Calculated properties

r2SCAN meta-GGA predicts that NiYC2 [Amm2] has a density of 5.88 g/cm³, an energy above competing phases of -67 meV/atom, a cohesive energy of 6.44 eV/atom and a states at Fermi level of 0.27 per eV per atom.
r2SCAN meta-GGA predicts that Li2MnAgP2 [I-42d] has a density of 4.03 g/cm³, an energy above competing phases of 61 meV/atom, a cohesive energy of 3.20 eV/atom and a states at Fermi level of 0.23 per eV per atom.